PBE+D3(BJ) predicts that RbHg4As3 (P4/mmm) (on the lattice of CsHg4As3) has a calculated E_gap of 0.00 eV.
PBEsol gives HfZrSn2Se8 (C2) an a-axis lattice constant of 8.154 Å, a unit-cell edge length b of 10.88 Å, a length of lattice vector c of 8.157 Å, a calculated density of 5.226 g/cm³, a ⟨dNN⟩ of 2.530 Å and a conventional unit-cell parameter β of 90.01 deg.
GFN1-xTB (tight binding) gives MoSe6W (Pmma, no. 51) (external pressure of 0.5 GPa) (remark: doubtful: it relaxed to a cell whose proportions differ from the given one's by over 8%) a volume of 31.0 Å^3/atom.
PBE predicts that Ag3Nb (Pm-3m, no. 221) (remark: without LO-TO splitting) has an ω_max(Γ) of 137 1/cm.
PBE gives Pb2S3SeSn2 (Pm, no. 6) an enthalpy of formation of -0.50 eV atom⁻¹.
PET-OMat-S (machine-learned potential) gives AlCaLiSb2 (Pmmm, no. 47) a volume of 33.6 Å^3/atom.
PBEsol predicts that O7TaY3 (Cmcm, no. 63) (external pressure of 8 GPa) has an a-axis lattice constant of 7.230 Å, a unit-cell edge length b of 10.29 Å, a length of lattice vector c of 7.353 Å, a calculated density of 6.794 g/cm³, a ⟨dNN⟩ of 2.066 Å and a min. O–1NN distance of 1.957 Å.
PBE gives C3GeSi8 (Cm, no. 8) (uniaxial [001] strain of -1%) a density of electronic states g(E) within roughly 0.4 eV on either side of the Fermi level of 0.109 states/eV per atom.